Relaxed structures from a DFT study of the aqueous cleavage of the Si-C bond of SiF3-C2H5 (a cluster model of a low-k film, as made or after a plasma) by F⁻; 3 further explicit waters

They can include metastable forms and fragments. Learned potentials proposed many of the starting structures.

The reactants' complex (2 C, 4 F, 11 H, 3 O and 1 Si atoms, charge -1, singlet), relaxed in B3LYP-D4 in a continuum of water:
21
pbc="F F F"
C -0.942 1.003 1.398
C -0.465 -0.461 1.428
Si 1.347 -0.642 1.555
F 1.888 -2.143 1.632
F 2.203 0.114 0.431
F 1.887 0.02 2.918
F -0.27 -0.09 -2.501
O -2.719 0.107 -1.691
O 1.161 1.957 -1.805
O 0.838 -2.046 -1.208
H -2.042 1.042 1.349
H -0.629 1.554 2.297
H -0.549 1.535 0.519
H -0.803 -1.007 0.535
H -0.888 -0.992 2.3
H -2.679 0.562 -0.838
H -1.767 0.041 -1.989
H 1.634 1.644 -1.02
H 0.605 1.175 -2.079
H 0.429 -1.296 -1.726
H 1.758 -2.076 -1.505

The products' complex (2 C, 4 F, 11 H, 3 O and 1 Si atoms, charge -1, singlet), relaxed in B3LYP-D4 in a continuum of water:
21
pbc="F F F"
C 0.477 -2.177 0.818
C 1.048 -0.969 1.558
Si -2.073 1.451 0.104
F -2.674 2.049 1.566
F -3.22 2.3 -0.705
F -2.489 -0.067 0.566
F -1.572 0.794 -1.411
O -0.591 2.093 0.417
O 0.571 -0.575 -2.367
O 1.591 1.743 -1.247
H 0.118 -2.949 1.518
H 1.236 -2.648 0.17
H -0.374 -1.891 0.179
H 1.891 -1.256 2.208
H 0.286 -0.49 2.194
H 1.416 -0.205 0.855
H -0.277 -0.228 -2.018
H 2.352 1.578 -0.669
H 0.752 -1.365 -1.834
H 1.398 0.872 -1.667
H 0.135 1.94 -0.233

An intermediate (2 C, 4 F, 11 H, 3 O and 1 Si atoms, charge -1, singlet), relaxed in B3LYP-D4 in a continuum of water:
21
pbc="F F F"
C 1.263 -1.349 -2.836
C 0.031 -1.553 -1.949
Si -0.204 -0.485 -0.434
F -1.691 -1.278 -0.021
F -1.052 0.927 -0.502
F 1.237 0.459 -0.63
F 0.382 -0.952 1.034
O 1.442 2.3 1.376
O -2.715 -0.087 2.32
O -0.699 1.73 3.041
H 1.26 -2.053 -3.685
H 1.3 -0.33 -3.252
H 2.198 -1.508 -2.278
H -0.892 -1.435 -2.544
H -0.009 -2.596 -1.586
H 1.354 3.185 0.992
H 1.423 1.688 0.609
H -1.984 0.534 2.536
H -2.415 -0.545 1.512
H 0.057 1.921 2.435
H -0.285 1.426 3.863

An intermediate (2 C, 4 F, 11 H, 3 O and 1 Si atoms, charge -1, singlet), relaxed in B3LYP-D4 in a continuum of water:
21
pbc="F F F"
C -0.702 -0.48 -3.196
C 0.196 -0.777 -1.987
Si 0.198 0.491 -0.573
F -1.046 1.536 -1.091
F 1.35 1.556 -1.246
F 1.418 -0.25 0.355
F -0.991 -0.323 0.413
O 0.681 0.815 3.461
O -0.613 -1.497 2.787
O 0.238 1.851 1.018
H -1.766 -0.428 -2.91
H -0.614 -1.252 -3.981
H -0.45 0.487 -3.662
H 1.24 -0.885 -2.332
H -0.073 -1.763 -1.567
H 0.286 -0.084 3.336
H 1.627 0.659 3.605
H -0.737 -1.155 1.872
H 0.417 1.462 1.92
H -0.612 2.314 1.089
H -0.046 -2.277 2.691

An intermediate (2 C, 4 F, 11 H, 3 O and 1 Si atoms, charge -1, singlet), relaxed in B3LYP-D4 in a continuum of water:
21
pbc="F F F"
C -1.409 -0.972 0.537
C -0.462 -1.837 -0.317
Si 0.488 -0.831 -1.583
F 1.871 -0.626 -0.524
F -0.772 -0.924 -2.772
F 1.493 -1.613 -2.634
F -1.713 2.916 1.336
O 1.843 0.435 1.956
O 0.528 2.404 0.568
O 0.408 0.857 -1.653
H -2.136 -0.428 -0.088
H -1.982 -1.585 1.251
H -0.854 -0.22 1.12
H 0.245 -2.367 0.341
H -1.046 -2.609 -0.845
H 1.229 -0.073 2.508
H 1.876 -0.053 1.102
H 0.98 1.79 1.199
H -0.777 2.686 1.015
H 0.48 1.876 -0.272
H -0.292 1.173 -2.244

A reactant or product on its own (2 C, 3 F, 5 H and 1 Si atoms, singlet), relaxed in B3LYP-D4 in a continuum of water:
11
pbc="F F F"
C 1.249 0.736 0.017
C -0.273 0.627 -0.19
Si -0.954 -1.04 0.101
F -0.321 -2.16 -0.85
F -0.717 -1.578 1.589
F -2.534 -1.128 -0.132
H 1.799 0.067 -0.662
H 1.586 1.765 -0.18
H 1.536 0.48 1.049
H -0.554 0.911 -1.22
H -0.815 1.319 0.478
